PBE0 run on rhombohedral Ga₆ScAlO₁₂ [R3̄, No. 148] (remark: doubtful: it includes the strain energy of another functional's geometry) finished: energy of mixing from Ga3ScO6 and Ga3AlO6 in the R-3 structure = -8.875 meV/atom